{"formula": "dried non-crystalline SiO2 with strained, surface-exposed Si and free OH at an areal density of 1.4 nm⁻²", "case": "C atom (bonded to H and 2 N) of intact adsorbed imidazole, coverage 0.69 × 10¹⁴ cm⁻²", "xc": "PBEsol ΔSCF on r2SCAN+rVV10 geometries", "remark": "its lab check passed, but had no case like this; one small patch, and a learned potential made the glass; the surface is metastable, as it has a lower form", "core-level C 1s binding energy (from the vacuum level of the adsorbate-free surface, calibrated to one measured line) [eV]": 293.69}